Crystal & Space group & System & Theory & Result \\
\hline
AlGaPAs & Pmm2 & ε$_{biax}$ = +2.25% in the (100) plane & SevenNet-l3i5+D3(BJ) (machine-learned potential) & strain energy per atom 9.596 meV atom⁻¹; average in-plane stress (σ$_{xx}$ + σ$_{yy}$)/2 (tensile > 0) 3.158 GPa \\
Ag4SiGeS6 & P1 & +2% uniaxial strain along [100], other dimensions held & MACE-MPA-0 (machine-learned potential) & strain energy per atom 1.821 meV atom⁻¹; uniaxial stress (+ tensile, − compressive) 1.286 GPa \\
NbZnF$_6$ & Fm$\bar{3}$m & ε$_{biax}$ = -0.5% in the (001) plane & r²SCAN & strain energy per atom 0.749 meV atom⁻¹; average in-plane stress (σ$_{xx}$ + σ$_{yy}$)/2 (tensile > 0) -1.157 GPa \\
In$_2$Cu$_2$Au$_7$ & Immm & ε$_{biax}$ = +1.5% in the (001) plane & PET-OMAD-S (machine-learned potential) & strain energy per atom 2.932 meV atom⁻¹; average in-plane stress (σ$_{xx}$ + σ$_{yy}$)/2 (tensile > 0) 1.756 GPa \\
InAlFe$_3$Si$_3$ & P$\bar{1}$ & ε$_{biax}$ = +2% in the (001) plane, all other strains zero & MACE-MPA-0 (machine-learned potential) & strain energy per atom 10.37 meV atom⁻¹; average in-plane stress (σ$_{xx}$ + σ$_{yy}$)/2 (tensile > 0) 6.061 GPa \\
Al$_2$Se$_3$S$_2$ & Cm & ε_[010] = +1%, uniaxial & r²SCAN & strain energy per atom 0.685 meV atom⁻¹; uniaxial stress (+ tensile, − compressive) 0.952 GPa \\
AlGaScN$_3$ & P3m1 & [0001]–[11$\bar{2}$0] shear strain: +5.4% & r2SCAN+rVV10 & strain energy per atom 11.56 meV atom⁻¹; shearing stress 6.941 GPa \\
Nb$_2$Si$_3$C$_5$ & I$\bar{4}$m2 & ε$_{biax}$ = -3.6% in the (001) plane, all other strains zero & SevenNet-l3i5 (machine-learned potential) & strain energy per atom 41.46 meV atom⁻¹; average in-plane stress (σ$_{xx}$ + σ$_{yy}$)/2 (tensile > 0) -15.81 GPa \\
CdCu$_2$GeTe$_4$ & I$\bar{4}$ & ε$_{biax}$ = -4.5% in the (001) plane, all other strains zero & r²SCAN & strain energy per atom 46.32 meV atom⁻¹; average in-plane stress (σ$_{xx}$ + σ$_{yy}$)/2 (tensile > 0) -6.259 GPa \\
MgHg3S4 & R3m & +0.8% biaxial strain in the (0001) plane & r²SCAN & strain energy per atom 0.925 meV atom⁻¹; average in-plane stress (σ$_{xx}$ + σ$_{yy}$)/2 (tensile > 0) 0.760 GPa \\
GaIn$_2$AlP$_3$Sb & Pm & ε$_{biax}$ = +1.6% in the (001) plane, all other strains zero & r²SCAN & strain energy per atom 6.544 meV atom⁻¹; average in-plane stress (σ$_{xx}$ + σ$_{yy}$)/2 (tensile > 0) 2.518 GPa \\
ordered Ag$_2$In$_{0.5}$Ga$_{0.5}$ & Cmcm & ε$_{biax}$ = -1.5% in the (100) plane, all other strains zero & PET-OMAD-S (machine-learned potential) & strain energy per atom 5.240 meV atom⁻¹; average in-plane stress (σ$_{xx}$ + σ$_{yy}$)/2 (tensile > 0) -3.356 GPa \\